Computed values

| Compound | System | Theory | Length of the newly formed C-Y bond in the product [Å] |
|---|---|---|---|
| YF₃ (010) surface | ligand transfer F* + Al(CH3)3 → CH3* + AlF(CH3)2, which hands CH3 to a top Y atom (originally bonded to 8 F), 1.66 nm² cell | r²SCAN+rVV10 | 2.58 |